Computed values

DFT-HSE06 predicts that S on N's site in YAl3N4 (Cm) (an ordered alloy, on the 2a site with 4 Al neighbours at a mean 2.02 Å) has a distance from the S atom to its nearest neighbour, Al (charge +1) of 2.33 Å and a displacement of the S atom from the lattice site (charge +1) of 0.07 Å.